According to r2SCAN, an O atom (bonded to 1 In, 1 Ga and 2 Zn; 2.73 Å from the defect) at an O vacancy holding two H (charge 0; as two H on metals; the missing O was bonded to 3 In and 1 Zn; nearest metals Zn at 1.9 Å, In at 2.2 Å, In at 2.2 Å, In at 2.3 Å and Ga at 3.1 Å) in InGaZnO4 (amorphous, quench rate = 3 K/ps) (remark: such values missed their lab check; a learned potential made the glass) has a quadrupole coupling C_Q of ¹⁷O of -3.02 MHz and a field-gradient asymmetry η of 0.40.

According to transition-state theory on HSE06-D3(BJ)//r2SCAN+rVV10, the reaction O-H* + RuO4 → O-RuO3(OH)* at a full inhibitor layer of acetic acid (bound by AcOH + OH* → C2H3O2* + H2O; 3.4 per nm²), less one molecule per cell, on amorphous SiO2 with 4.1 OH per 100 Å² of surface (supercell area 1.45 nm², p_gas = 10 Pa) (remark: not checked against measurements; its electronic state is in doubt; one patch of a glass that a learned potential made; the product can fall back, so it assumes a further step that takes 1 s; the slab has a lower form; with estimated vibrations) has a log10 of the net rate per site in s⁻¹, ignoring competing reactions (150 °C) of -20.9, a log10 of the net rate per site in s⁻¹, ignoring competing reactions (250 °C) of -19.2 and a log10 of the net rate per site in s⁻¹, ignoring competing reactions (350 °C) of -18.1.

At the RPBE level, a single W adatom on Ru(0001) under 3% of biaxial compression (remark: not checked against measurements) shows a hopping diffusion barrier in the easiest direction of 0.593 eV.

According to PBEsol on r2SCAN geometries, Ta_W at the unstable stacking fault along the 1/2[11-1] slip path on (112) in W in #229 (remark: not checked against measurements) has a segregation energy (on the site nearest the fault plane, negative if bound) of 0.068 eV.

According to r2SCAN on r2SCAN+rVV10 geometries, a surface Mo atom (bonded to H and 10 Mo; level with the adsorbate-free surface's top heavy atom; one of 2 alike) beside reacted HexSH (split into C6H13S (on Mo) and H (on Mo)) on pristine Mo(110) (adsorbate coverage of 0.89 per nm²) (remark: other products may be lower) has a Bader charge of Mo (ground state) of 0.08 e and a Bader charge of Mo (with the core hole, counting its charge) of -0.36 e.

At the HSE06 level, osmium incorporated on the aluminum sublattice in alpha-Al2O3 (total spin moment of 2 μB in the +1 charge state and 1 μB in the 0 charge state) (remark: such values missed their lab check) shows a relaxation energy (charge +1, from the geometry of charge 0) of 1.03 eV, a Huang Rhys factor (charge +1, from the geometry of charge 0) of 12, an effective phonon energy (charge +1, along the +1/0 configuration coordinate) of 78 meV, a relaxation energy (charge 0, from the geometry of charge +1) of 1.05 eV, a Huang Rhys factor (charge 0, from the geometry of charge +1) of 12 and an effective phonon energy (charge 0, along the +1/0 configuration coordinate) of 77 meV.

According to optB88-vdW//r2SCAN+rVV10, tricarbonyl(trimethylenemethane)ruthenium adsorbed on a full inhibitor layer of ethanol (bound by EtOH + OH* → C2H5O* + H2O; 5.9 per nm²), less one molecule per cell, on amorphous HfO2 with 6.7 OH per 100 Å² of surface (cell footprint 1.19 nm²) (remark: not checked against measurements; one patch of a glass that a learned potential made) has a molecular adsorption energy (negative if bound) of -0.81 eV.

According to HISS, antimony incorporated on the silicon sublattice in β-Si3N4 in #176 (overall spin moment 1 μB when the defect charge is 0, 0 μB when it is -1, metastable arrangement when it is 0) (remark: it has rearranged away from the named sites; one charge is never the lowest (negative U); such values missed their lab check) has a vertical emission energy if radiative (electron capture at charge 0) of 3.32 eV, a vertical photoionization energy (electron release from charge -1) of 5.35 eV, a vertical emission energy if radiative (hole capture at charge -1) of 1.27 eV and a vertical photoionization energy (hole release from charge 0) of 3.31 eV.

At the rev-vdW-DF2 level, SiH2* → SiH* + H* on the Si-terminated Mo5Si3(110) surface shows a Si-H distance in the transition state (breaking bond) of 1.88 Å, a magnitude of the transition state's imaginary frequency (rigid slab) of 242 cm-1, a net Bader charge on the adsorbate in the transition state of -0.22 e and a zero-point correction to the forward barrier of -0.06 eV.